DFT results

compound, case, functional, remark, isotropic hyperfine parameter a for ¹⁷O [MHz], "oxygen-17 anisotropic hyperfine constant b, defined by A∥ = a + 2b [MHz]", eQV_zz/h at the ¹⁷O nucleus [MHz], atomic spin population (Voronoi partitioning) [electrons]
α-quartz SiO₂, "Sc_Si, charge +1, spin 1, about C1 symmetry, nucleus: O with 1 Si at 1.60 Å and 1 Sc at 1.90 Å, 2.75 Å from the atom with the most spin", PBEsol on HSE06 geometries, "a lower, rearranged state exists", -12.6, -7.14, -2.14, 0.098